Calculated properties

(100) RhNb surface [Pmma], slab: large by the study of adsorption in BEEF-vdW (on RPBE's structures) -> Bayesian error estimate σ for the adsorption energy of hydrogen (BEEF-vdW) 0.06 eV
(100) Zr5Ge2As2 surface [Cmce] by the study of adsorption in BEEF-vdW (on RPBE's structures) -> Bayesian error estimate σ for the adsorption energy of hydrogen (BEEF-vdW) 0.13 eV
Zr6ZnTe2 [P-62m], (10-10) surface by the study of adsorption in BEEF-vdW (on RPBE's structures) -> Bayesian error estimate σ for the adsorption energy of hydrogen (BEEF-vdW) 0.08 eV
(111) Co21Ge2B6 surface [Fm-3m] by the study of adsorption in BEEF-vdW (on RPBE's structures) -> Bayesian error estimate σ for the adsorption energy of hydrogen (BEEF-vdW) 0.09 eV, Bayesian error estimate σ for the adsorption energy of sulfur (BEEF-vdW) 0.29 eV, BEEF-vdW ensemble standard deviation of E_ads(H) − E_ads(S) 0.22 eV
(001) Rh3Cs2S6 surface [C2/m] by the study of adsorption in BEEF-vdW (on RPBE's structures) -> Bayesian error estimate σ for the adsorption energy of hydrogen (BEEF-vdW) 0.10 eV, Bayesian error estimate σ for the adsorption energy of sulfur (BEEF-vdW) 0.10 eV, BEEF-vdW ensemble standard deviation of E_ads(H) − E_ads(S) 0.08 eV
(0001) Cu2Ir surface [P-3m1], slab: large by the study of adsorption in BEEF-vdW (on RPBE's structures) -> Bayesian error estimate σ for the adsorption energy of hydrogen (BEEF-vdW) 0.09 eV, σ(E_ads) of CO from the BEEF-vdW ensemble 0.11 eV, BEEF-vdW error estimate for the adsorption energy of H relative to that of CO 0.11 eV
(110) Ir4Sc5Si10 surface [P4/mbm] by the study of adsorption in BEEF-vdW (on RPBE's structures) -> Bayesian error estimate σ for the adsorption energy of hydrogen (BEEF-vdW) 0.09 eV, σ(E_ads) of CO from the BEEF-vdW ensemble 0.20 eV, BEEF-vdW error estimate for the adsorption energy of H relative to that of CO 0.18 eV
(010) Pd13Te2 surface [P-1] by the study of adsorption in BEEF-vdW (on RPBE's structures) -> Bayesian error estimate σ for the adsorption energy of hydrogen (BEEF-vdW) 0.09 eV, Bayesian error estimate σ for the adsorption energy of sulfur (BEEF-vdW) 0.22 eV, BEEF-vdW ensemble standard deviation of E_ads(H) − E_ads(S) 0.18 eV
(312) Ni7Fe5 surface [C2/m] by the study of adsorption in BEEF-vdW (on RPBE's structures) -> Bayesian error estimate σ for the adsorption energy of hydrogen (BEEF-vdW) 0.06 eV, Bayesian error estimate σ for the adsorption energy of sulfur (BEEF-vdW) 0.15 eV, BEEF-vdW ensemble standard deviation of E_ads(H) − E_ads(S) 0.13 eV
(001) In3Pd12Ta surface [P4/mmm] by the study of adsorption in BEEF-vdW (on RPBE's structures) -> Bayesian error estimate σ for the adsorption energy of hydrogen (BEEF-vdW) 0.13 eV, Bayesian error estimate σ for the adsorption energy of oxygen (BEEF-vdW) 0.22 eV, BEEF-vdW ensemble standard deviation of E_ads(H) − E_ads(O) 0.30 eV
(111) BeFeB surface [Cmcm] by the study of adsorption in BEEF-vdW (on RPBE's structures) -> Bayesian error estimate σ for the adsorption energy of hydrogen (BEEF-vdW) 0.08 eV, σ(E_ads) of CO from the BEEF-vdW ensemble 0.15 eV, BEEF-vdW error estimate for the adsorption energy of H relative to that of CO 0.12 eV
(10-10) Nb3Te4 surface [P63/m] by the study of adsorption in BEEF-vdW (on RPBE's structures) -> Bayesian error estimate σ for the adsorption energy of hydrogen (BEEF-vdW) 0.08 eV, σ(E_ads) of OH from the BEEF-vdW ensemble 0.20 eV, BEEF-vdW error estimate for the adsorption energy of H relative to that of OH 0.15 eV